First-principles data

Task: estimate the AFQMC on cohesion (with the RPA's size correction) result for CsZnN (Cmcm).
Answer: AFQMC cohesive energy 2.33 eV atom⁻¹ and fraction of the cohesive energy due to electron correlation 74 %

Task: estimate the AFQMC on cohesion (with the RPA's size correction) result for (NH4)2NaAlF6 (Fm-3m).
Answer: AFQMC cohesive energy 4.00 eV atom⁻¹ and fraction of the cohesive energy due to electron correlation 29 %

Q: What does AFQMC on cohesion (with the RPA's size correction) give for monoclinic lithium monoarsenide (P21/c)?
A: The AFQMC cohesive energy is 2.85 eV atom⁻¹ and the fraction of the cohesive energy due to electron correlation is 53 %.

Task: estimate the AFQMC on cohesion (with the RPA's size correction) result for cubic AgCsH2 (Fd-3m).
Answer: AFQMC cohesive energy 2.17 eV atom⁻¹ and fraction of the cohesive energy due to electron correlation 46 %

Task: estimate the AFQMC on cohesion (with the RPA's size correction) result for tetragonal ordered LiBa0.5Ca0.5N (P-4m2).
Answer: AFQMC cohesive energy 3.38 eV atom⁻¹ and fraction of the cohesive energy due to electron correlation 53 %

Task: estimate the AFQMC on cohesion (with the RPA's size correction) result for α-anhydrous beryllium sulfate.
Answer: AFQMC cohesive energy 4.92 eV atom⁻¹ and fraction of the cohesive energy due to electron correlation 39 %

Q: What does AFQMC on cohesion (with the RPA's size correction) give for tetragonal triberyllium diphosphide (P-4m2)?
A: The AFQMC cohesive energy is 3.86 eV atom⁻¹ and the fraction of the cohesive energy due to electron correlation is 37 %.

Q: What does AFQMC on cohesion (with the RPA's size correction) give for orthorhombic calcium hydrogen difluoride (Fddd)?
A: The AFQMC cohesive energy is 4.21 eV atom⁻¹ and the fraction of the cohesive energy due to electron correlation is 27 %.

Task: estimate the AFQMC on cohesion (with the RPA's size correction) result for monoclinic BBaNaO3 (C2/m).
Answer: AFQMC cohesive energy 5.64 eV atom⁻¹ and fraction of the cohesive energy due to electron correlation 30 %

Q: What does AFQMC on cohesion (with the RPA's size correction) give for Rb2Zn2O3 (C2/m)?
A: The AFQMC cohesive energy is 3.34 eV atom⁻¹ and the fraction of the cohesive energy due to electron correlation is 47 %.

Q: What does AFQMC on cohesion (with the RPA's size correction) give for Sr(OH)Br (C2/m)?
A: The AFQMC cohesive energy is 4.28 eV atom⁻¹ and the fraction of the cohesive energy due to electron correlation is 28 %.

Task: estimate the AFQMC on cohesion (with the RPA's size correction) result for cubic AlO2Tl (Fd-3m).
Answer: AFQMC cohesive energy 5.14 eV atom⁻¹ and fraction of the cohesive energy due to electron correlation 35 %

Task: estimate the AFQMC on cohesion (with the RPA's size correction) result for wurtzite BeO (P63mc).
Answer: AFQMC cohesive energy 6.20 eV atom⁻¹ and fraction of the cohesive energy due to electron correlation 24 %
Experiment gives it a cohesive energy of 282.8 kcal/mol.

Q: What does AFQMC on cohesion (with the RPA's size correction) give for orthorhombic CuH2K (Immm)?
A: The AFQMC cohesive energy is 2.46 eV atom⁻¹ and the fraction of the cohesive energy due to electron correlation is 43 %.

Task: estimate the AFQMC on cohesion (with the RPA's size correction) result for orthorhombic lithium metaborate (Cmc21).
Answer: AFQMC cohesive energy 5.88 eV atom⁻¹ and fraction of the cohesive energy due to electron correlation 27 %

Q: What does AFQMC on cohesion (with the RPA's size correction) give for cubic tripotassium phosphide (Fm-3m)?
A: The AFQMC cohesive energy is 1.79 eV atom⁻¹ and the fraction of the cohesive energy due to electron correlation is 62 %.

Task: estimate the AFQMC on cohesion (with the RPA's size correction) result for monoclinic tetraboron carbide (Cm).
Answer: AFQMC cohesive energy 6.43 eV atom⁻¹ and fraction of the cohesive energy due to electron correlation 26 %
Measurements on B4C (rhombohedral, R-3m) find a cohesive energy of 6.36 eV per atom (atomization energy from thermochemical data at 298 K).

Task: estimate the AFQMC on cohesion (with the RPA's size correction) result for orthorhombic sodium aluminum hexafluoride (Immm).
Answer: AFQMC cohesive energy 4.57 eV atom⁻¹ and fraction of the cohesive energy due to electron correlation 25 %

Q: What does AFQMC on cohesion (with the RPA's size correction) give for monoclinic aluminium metaborate (C2)?
A: The AFQMC cohesive energy is 6.55 eV atom⁻¹ and the fraction of the cohesive energy due to electron correlation is 27 %.

Q: What does AFQMC on cohesion (with the RPA's size correction) give for LiAgF4 (C2/m)?
A: The AFQMC cohesive energy is 3.05 eV atom⁻¹ and the fraction of the cohesive energy due to electron correlation is 48 %.